TaIr2Pd in P4/mmm
functional: r²SCAN
states at the Fermi level per eV per atom of its element (Ta 5d): 0.16
states at the Fermi level per eV per atom of its element (Ir 5d): 0.91
states at the Fermi level per eV per atom of its element (Pd 4d): 0.59

RbLaBe2F8 in R-3
functional: r2SCAN shifted to the HSE06 gap
onset of direct absorption at 1 per μm: 9.05 eV
calculated onset above band gap: 0.18 eV
onset of direct absorption at 10 per μm: 10.53 eV
direct absorption at 589 nm: 0.00 per μm
efficiency of an ideal solar cell 0.5 μm thick by direct absorption: 0.0 %

Sr2LaGaO5 in Fmmm
functional: r²SCAN
r2SCAN gap without the coupling: 3.96 eV

GeTeSe in P2_1/m
functional: r2SCAN+rVV10
colour CIELAB (L*): 74
colour CIELAB (a*): 3
colour CIELAB (b*): 4
colour CIELAB (C*): 5

Gd3YAl4O12 in Pm
functional: r²SCAN
other spins edge below the valence band top: 0.01 eV
other spins edge above the conduction band bottom: 0.03 eV

CuAlGe2S6 in C2/c
functional: r²SCAN
elastic constant (C44): 21.9 GPa
elastic constant (C55): 19.2 GPa
elastic constant (C66): 32.6 GPa
elastic constant (C15): 10.8 GPa
elastic constant (C25): 6.5 GPa
elastic constant (C35): 0.2 GPa

Hf7S12 in P-1
functional: r²SCAN
elastic constant (C44): 33.8 GPa
elastic constant (C55): 30.0 GPa
elastic constant (C66): 56.7 GPa
elastic constant (C14): -1.9 GPa
elastic constant (C15): 0.0 GPa
elastic constant (C16): 0.6 GPa

CsAc(SO4)2 in P2_1/m
functional: r2SCAN shifted to the HSE06 gap
onset of direct absorption at 1 per μm: 8.19 eV
calculated onset above band gap: 0.64 eV
onset of direct absorption at 10 per μm: 8.37 eV
direct absorption at 589 nm: 0.00 per μm
efficiency of an ideal solar cell 0.5 μm thick by direct absorption: 0.0 %

ScTiPt6 in P4/mmm
functional: r²SCAN
electrons per atom (filled shells, Sc 3d): 1.8
band centre from the Fermi level (filled shells, Sc 3d): -3.27 eV
electrons per atom (filled shells, Ti 3d): 2.7
band centre from the Fermi level (filled shells, Ti 3d): -3.11 eV
electrons per atom (filled shells, Pt 5d): 8.9
band centre from the Fermi level (filled shells, Pt 5d): -3.66 eV

ZrMn6Ge5Sb in P-6m2
functional: r²SCAN
mean Bader basin volume (Zr): 14.3 Å³
mean Bader basin volume (Mn): 11.6 Å³
mean Bader basin volume (Ge): 17.6 Å³
mean Bader basin volume (Sb): 20.0 Å³

La2Mg4FeCu in Amm2
functional: r²SCAN
electrons per atom (filled shells, La 5d): 2.9
band centre from the Fermi level (filled shells, La 5d): -1.61 eV
electrons per atom (filled shells, La 4f): 0.2
band centre from the Fermi level (filled shells, La 4f): -1.11 eV
electrons per atom (filled shells, Fe 3d): 6.9
band centre from the Fermi level (filled shells, Fe 3d): -2.23 eV

KNaCaMg5Si8O22F2 in C2
functional: r²SCAN
volume: 11.4 Å³/atom